Calculated properties

Within r2SCAN+rVV10, CsMg2BiTe (cesium magnesium bismuth telluride) in I4mm, No. 107 is found to have a cell volume per atom of 35.3 Å³ per atom.
SrAg2Bi2 intermetallic in P4/nmm, No. 129 was studied in DFT (r2SCAN), where its cell volume per atom equals 28.4 Å³ per atom.
K2LiCoF6 (potassium lithium cobalt fluoride) in Fm-3m, No. 225 was studied in r2SCAN+rVV10, where its cell volume per atom equals 11.8 Å³ per atom.
RbPdPb intermetallic in P21/m, No. 11 was studied in DFT (PBEsol), where its cell volume per atom equals 32.2 Å³ per atom.